Task: estimate the optB88-vdW result for tetragonal CuAu2BiSe4 (space group No. 121) (remark: doubtful: it includes the strain energy of another functional's geometry).
Answer: energy of mixing ΔE_mix (reference states: Cu3BiSe4 and Au3BiSe4, both in space group I-42m) 0.584 meV atom⁻¹